Crystal & Symmetry & Case & experiment & Method & Long-wavelength refractive index (mean over directions) \\
\hline
orthorhombic SrCl2 & Pnnm & - & SrCl2 (Fm-3m): refractive index = 1.65 (at 589 nm) & DFT-PBEsol & 1.628 \\
rhombohedral Al2YLaO6 & R32 & [11-20] axis strained uniaxially by +1.2% & - & r2SCAN+D3(BJ) & 2.039 \\